DFT results

SrAl₂TiO₆ in R32, P = 5 GPa | PBE+U | harmonic average of the effective mass of holes over crystal directions: 1.393 m₀
LiCaBi in F4̄3m | DFT (LDA) | harmonic average of the effective mass of holes over crystal directions: 1.190 m₀ | G_VRH: 14.37 GPa | Hill-averaged Young's modulus: 37.44 GPa | c11: 53.82 GPa | c12: 20.56 GPa